DFT results

At the MS-B86bl level, a (110)-oriented surface of Cr<sub>3</sub>Pd<sub>2</sub> [I4/mmm] (slab thickness = 3.9 Å) (remark: doubtful: the cells may be in different spin or electronic states, so their differences needn't come from the stated change) shows a work function of 4.74 eV.

According to HSE03, a (001)-oriented surface of Ta<sub>2</sub>Mn [I4/mmm] (slab thickness = 14.5 Å) has a work function of 4.37 eV.

At the LDA level, a (10-11)-oriented surface of Co<sub>3</sub>Ge<sub>2</sub> [R-3m] (slab thickness = 4.2 Å) shows a work function of 4.59 eV.

According to SOGGA, a (11-20)-oriented surface of diiron silicide (Fe<sub>2</sub>Si) [P-3m1] (slab thickness = 3.9 Å) has a work function of 4.75 eV.